Simulation summary

Crystal & Space group & Method & Result \\
\hline
CaMgGa & Pmmn, #59 & DFT (r2SCAN) & Ca-site V$_{zz}$ 0.23 ×10²¹ V/m²; electric field gradient asymmetry η at the calcium nucleus 0.02; magnitude of C$_Q$(Ca) 0.227 MHz; highest Ca NQR frequency 0.049 MHz; Mg-site V$_{zz}$ 0.70 ×10²¹ V/m²; electric field gradient asymmetry η at the magnesium nucleus 0.77 \\
YMnInS3 & Pnma & r2SCAN+rVV10 & Y-site V$_{zz}$ 2.01 ×10²¹ V/m²; electric field gradient asymmetry η at the yttrium nucleus 0.35; Mn-site V$_{zz}$ -4.15 ×10²¹ V/m²; electric field gradient asymmetry η at the manganese nucleus 0.79; magnitude of C$_Q$(Mn) 33.1 MHz; highest Mn NQR frequency 9.06 MHz \\